With MACE-MPA-0 (machine-learned potential), we obtain for V7Ru in Im-3m an incompressibility of 207 GPa.

Calculations on Ag₂Ba₂Bi₂S₃Se₃ in Pm with r2SCAN meta-GGA yield an electron effective mass m* of 0.36 m0.

Calculations on Bi₂GaZr₃ in Cmcm with r2SCAN meta-GGA yield a V/N of 23.9 Å3/atom.

Calculations on HfZrCu2Ga2 in P-6m2 (P-6m2 order with 75% unlike pairs) with GGA-PBEsol yield a calculated band gap of 0.00 eV.

With HSEsol+SOC, we obtain for Lu3C2 in P-3m1 a calculated band gap of 0.00 eV.

With GGA-PBEsol, we obtain for Pb₂Ta in Fddd (+3% uniaxial deformation along [010]) a V/N of 23.8 Å3/atom.

Calculations on C₆H₄Br₂O₂Se in Pc with r2SCAN+D3(BJ) (remark: doubtful) yield an electron effective mass m* of 1.02 m0.

Calculations on Zn5Al2 in I4/mmm (at 2.5 GPa) with HSE06 hybrid DFT yield a V/N of 15.7 Å3/atom.

With MACE-MPA-0 (machine-learned potential), we obtain for Cr₄Ta₅W in P4/mmm a Hill-averaged shear modulus G_H of 93.37 GPa, a polycrystalline Young's modulus (Hill) of 249.8 GPa, an elastic stiffness constant C11 of 452.6 GPa, an elastic stiffness constant C12 of 155.1 GPa, an elastic stiffness constant C13 of 159.2 GPa and an elastic stiffness constant C33 of 454.4 GPa.

Calculations on Sc6Bi2P in P-62m with GGA-PBEsol yield a V/N of 21.7 Å3/atom.

Calculations on Hf₁₁Ru in Immm ((010) in-plane biaxial strain of -3.6%, no out-of-plane cell relaxation) with GGA-PBEsol yield an average DOS within approximately ±0.4 eV of the Fermi level of 1.017 states/eV per atom, an E(ε) − E(0) of 45.62 meV/atom and a direction-averaged in-plane stress σ_ip (positive for tension) of -10.34 GPa.

With GGA-PBEsol, we obtain for BaBiNaO₆Ti in F4̄3m (biaxially strained by +0.5% in the (001) plane) (remark: doubtful: two programs disagree under PBEsol) a calculated smallest direct gap of 0.866 eV.

With EV93, we obtain for Al₂La₃O₉Ti in P3̄m1 (pressure: 6 GPa) an average DOS within approximately ±0.4 eV of the Fermi level of 0.325 states/eV per atom, a spin polarization around the Fermi energy of 60.65 % and a largest local magnetic moment (spin contribution) of 0.663 μ_B.

Calculations on Hf₂Mn₃Ru in R3̄m with PET-OMat-S (machine-learned potential) (remark: without LO-TO splitting) yield a maximum zone-center phonon frequency (no LO-TO splitting) of 317 cm^-1.

With HSE06 hybrid DFT, we obtain for In2Ga3Al3As8 in P3m1 (P3m1 order with 40% unlike pairs) a heat of formation of -0.48 eV/atom.

Calculations on SZr₃ in P6₃22 with MN12-SX yield a calculated band gap of 0.00 eV.

With HSE06 hybrid DFT, we obtain for CoFe₃Ni₈ in Cmmm a calculated band gap of 0.00 eV.

With HSE06 hybrid DFT, we obtain for FeGeHf₂ in Cmcm a net magnetic moment μ of 0.24 μB/atom.

Calculations on Ca2SnTe3 in P-3m1 with r2SCAN50 yield a V/N of 32.5 Å3/atom.

Calculations on CdMg₄STe₆Zn₂ in Cm with HSE06 hybrid DFT yield a calculated smallest direct gap of 2.224 eV.

With PBEsol+DMFT, we obtain for Cr₂N₅Nb₂W in Imm2 a highest long-lived on-site d-electron moment in the paramagnetic (PM) phase of 2.323 μ_B and a largest instantaneous d-shell magnetic moment of 2.729 μ_B.

With optPBE-vdW, we obtain for BiLa₂N in P4/nmm a calculated band gap of 0.00 eV.

With AM05, we obtain for KAgC2N2 in R-3m (-3% uniaxial strain along [1-100], other dimensions held) a calculated band gap of 3.45 eV.

With GGA-PBEsol, we obtain for Be2NiPdO6 in R3 (remark: doubtful: it relaxed to a cell whose proportions differ from the given one's by over 8%) a heat of formation of -1.29 eV/atom.

With GGA-PBEsol, we obtain for FeIr4Al3 in P4/mmm an elastic stiffness constant C13 of 192.0 GPa, an elastic stiffness constant C33 of 370.2 GPa, an elastic stiffness constant C44 of 145.3 GPa, a largest local magnetic moment (spin contribution) of 3.138 μ_B, a Poisson's ratio (Hill) of 0.298 and a polycrystalline longitudinal sound velocity of 5.356 km/s.

Calculations on C₅GeSn₆ in P3m1 with TASK yield a calculated band gap of 0.00 eV.

Calculations on MoRh in P4/mmm with MN12-SX yield an average DOS within approximately ±0.2 eV of the Fermi level of 0.357 states/eV per atom and a mean Fermi speed of 10.10 10⁵ m/s.

Calculations on CoGe₂V in P4/nmm (biaxially strained by -1% in the (001) plane) with GGA-PBEsol yield an average DOS within approximately ±0.2 eV of the Fermi level of 0.760 states/eV per atom, an E(ε) − E(0) of 2.792 meV/atom and a direction-averaged in-plane stress σ_ip (positive for tension) of -3.342 GPa.

Calculations on Cs₄CuKO₂Te in P4/mmm with GGA-PBEsol yield an electron effective mass m* of 0.41 m0.

With r2SCAN+D3(BJ), we obtain for AgBr₆CuIr in R3 (biaxially strained by -1.2% in the (0001) plane) an average DOS within approximately ±0.2 eV of the Fermi level of 0.681 states/eV per atom, a spin polarization around the Fermi energy of -78.50 %, a largest local magnetic moment (spin contribution) of 0.391 μ_B, an E(ε) − E(0) of 1.906 meV/atom and a direction-averaged in-plane stress σ_ip (positive for tension) of -1.021 GPa.

With r2SCAN meta-GGA, we obtain for AlBN₂ in Pmma a calculated smallest direct gap of 3.077 eV.

With r2SCAN meta-GGA, we obtain for Lu₃Ru₂Zn₄ in C2/m (using the La₃Ru₂Zn₄ cell parameters) an incompressibility of 27 GPa.